Calculated properties

Task: estimate the DFT-HSE06 result for trigonal Zr2HfC3 (space group #164).
Answer: B (HSE06) 241 GPa, modulus of rigidity from HSE06 187 GPa and Young's modulus E from the HSE06 hybrid functional 446 GPa

Task: estimate the DFT-HSE06 result for RuSbS (space group P21/c).
Answer: B (HSE06) 153 GPa, modulus of rigidity from HSE06 104 GPa and Young's modulus E from the HSE06 hybrid functional 254 GPa

Q: What does DFT-HSE06 give for trirutile WCr2O6?
A: The B (HSE06) is 237 GPa, the modulus of rigidity from HSE06 is 121 GPa and the Young's modulus E from the HSE06 hybrid functional is 310 GPa.

Task: estimate the DFT-HSE06 result for monoclinic ScBiO4 (space group #13).
Answer: B (HSE06) 158 GPa, modulus of rigidity from HSE06 73 GPa and Young's modulus E from the HSE06 hybrid functional 191 GPa

Q: What does DFT-HSE06 give for rhombohedral MoV3O6 (space group #146)?
A: The B (HSE06) is 225 GPa, the modulus of rigidity from HSE06 is 74 GPa and the Young's modulus E from the HSE06 hybrid functional is 201 GPa.

Task: estimate the DFT-HSE06 result for tetragonal AlCd2AgSe4 (space group #121).
Answer: B (HSE06) 52 GPa, modulus of rigidity from HSE06 18 GPa and Young's modulus E from the HSE06 hybrid functional 48 GPa

Q: What does DFT-HSE06 give for tetragonal ZrPbO4 (space group #88)?
A: The B (HSE06) is 176 GPa, the modulus of rigidity from HSE06 is 47 GPa and the Young's modulus E from the HSE06 hybrid functional is 128 GPa.

Task: estimate the DFT-HSE06 result for double perovskite TaYSr2O6.
Answer: B (HSE06) 149 GPa, modulus of rigidity from HSE06 81 GPa and Young's modulus E from the HSE06 hybrid functional 206 GPa

Q: What does DFT-HSE06 give for orthorhombic InZnON (space group #29)?
A: The B (HSE06) is 137 GPa, the modulus of rigidity from HSE06 is 52 GPa and the Young's modulus E from the HSE06 hybrid functional is 137 GPa.